Computed values

compound  space group  system  experiment  functional  result
orthorhombic AgZn2BO4  Pmn2_1, #31  -  -  DD-RSH-CAM with spin-orbit coupling  computed DD-RSH-CAM minimum direct gap minus fundamental gap 0.66 eV
MgPd5Hg2  Cmmm  -  -  r2SCAN  density 12.20 g/cc; energy relative to competing phases -1 meV/atom; cohesion energy 3.25 eV atom⁻¹; D(EF) 0.31 per eV per atom
KCu2NbSe4  Ama2  (010) surface  -  r2SCAN+rVV10  γ_surf 0.2 J m-2
La2SbH3  C2/m  -  -  HSEsol  V/N 18 A^3/atom
orthorhombic K2SnBi  Pbcm, #57  -  -  r2SCAN+rVV10  V/N 36 A^3/atom
orthorhombic Ba2BiInS5  Cmc2_1, #36  -  density = 5.118 g/cm³ (single crystal, 293 K, X-ray density, single-crystal X-ray diffraction)  r2SCAN  density 5.04 g/cc; energy relative to competing phases -17 meV/atom; cohesion energy 4.11 eV atom⁻¹
orthorhombic Ti3PdZn2  Pmmm, #47  -  -  r2SCAN  density 6.85 g/cc; energy relative to competing phases 26 meV/atom; cohesion energy 3.87 eV atom⁻¹; D(EF) 0.63 per eV per atom
rhombohedral LaEuN2  R-3m, #166  -  -  r2SCAN+rVV10  V/N 17 A^3/atom